Calculated properties

r2SCAN gives Rh3Sr4Zn (Pmm2) a ρλ along the worst axis of 101 ×10⁻¹⁶ Ω m².
r2SCAN+rVV10 gives BaGeAs2 (C2/c) a nearest-neighbour bond length d(Ge–As) of 2.42 Å and a nearest-neighbour bond length d(Ba–As) of 3.20 Å.
HSE06 gives Ba3CdO9Sb2 (P-3m1) a calculated smallest valence-to-conduction band separation at the same k-point of 2.10 eV, a calculated band-gap energy (incl. SOC) of 1.92 eV and a calculated direct band gap with SOC of 2.07 eV.
r2SCAN predicts that Cu2Ge4O13Sc2 (P2_1/m) has a single-crystal elastic constant C44 of 40.0 GPa, a single-crystal elastic constant C55 of 55.0 GPa, a single-crystal elastic constant C66 of 36.3 GPa, a single-crystal elastic constant C15 of 8.3 GPa, a single-crystal elastic constant C25 of 16.2 GPa and a single-crystal elastic constant C35 of 4.9 GPa.
r2SCAN+rVV10 gives MnN3Ra3 (P6_3/m) an average Bader volume of Ra of 33.4 Å^3, an average Bader volume of Mn of 14.3 Å^3 and an average Bader volume of N of 17.7 Å^3.
r2SCAN+rVV10 predicts that Cs2Dy2S6U (C2/m) has a formation energy per atom of -2.08 eV atom⁻¹.
r2SCAN predicts that LaO6TaTi (Pna2_1) has a nearest-neighbour bond length d(Ti–O) of 1.86 Å, a nearest-neighbour bond length d(Ta–O) of 1.89 Å and a nearest-neighbour bond length d(La–O) of 2.47 Å.
r2SCAN+rVV10 shifted to the HSE06 gap gives RbKPb2Sb2 (P3m1) a calculated optical absorption onset relative to Eg of 0.18 eV, an absorption threshold for vertical transitions at α = 10 μm⁻¹ of 1.51 eV, an α_direct at λ = 589 nm of 36 per μm and a maximum theoretical PV efficiency for a 0.5-micrometer-thick absorber (direct absorption only) of 17.7 %.
r2SCAN+U+rVV10 predicts that Cl14Cs6Mn3 (P3) has an average Bader volume of Cs of 38.2 Å^3, an average Bader volume of Mn of 12.0 Å^3 and an average Bader volume of Cl of 34.7 Å^3.
HSE06 predicts that Rb3Sr2NpTe6 (C2/m) has a calculated smallest valence-to-conduction band separation at the same k-point of 0.74 eV.
r2SCAN gives Al2ScY2 (Immm) a volume of 25.3 A^3/atom.
r2SCAN+rVV10 gives InPdTe4 (C2/m) a nearest-neighbour bond length d(Pd–Te) of 2.73 Å and a nearest-neighbour bond length d(In–Te) of 2.93 Å.